DFT results

At the r2SCAN level, monoclinic RbCsK3F5 (Cm) shows a cell volume per atom of 21 Å³ per atom.

At the optPBE-vdW level, AuZn2AlTe4 (I-42m) shows an electron effective mass m* of 0.05 m₀.

According to revTPSS, Zn2HfO4 (C2/m) (remark: doubtful: it includes the strain energy of another functional's geometry) has an enthalpy of formation of -2.2 eV atom⁻¹.

At the vdW-DF3-opt1 level, rhombohedral TiW2Nb3C3 (R3) shows a near-Fermi-level density of states (DOS, window half-width ≈ 0.2 eV) of 0.430 states/eV per atom.

According to r2SCAN, AgAuSn2 (P4/mmm) has an enthalpy of formation of 0.1 eV atom⁻¹.

According to PBEsol, tetragonal Na3UO4 (I4/mmm) has a lowest zone-center optical phonon frequency (negative if imaginary) of -62.48 1/cm.

At the HSE06+D3 level, rhombohedral GeCl3 (R-3) shows a calculated density of 2.255 g cm⁻³, a ⟨dNN⟩ of 2.122 Å, a cell length a of 6.477 Å, a lattice constant c of 21.77 Å and an average of the 3 shortest interatomic distances from the Ge site of 2.122 Å.

At the SevenNet-l3i5 (machine-learned potential) level, rhombohedral YNiAgZn (R3m) shows a bulk modulus of 79 GPa.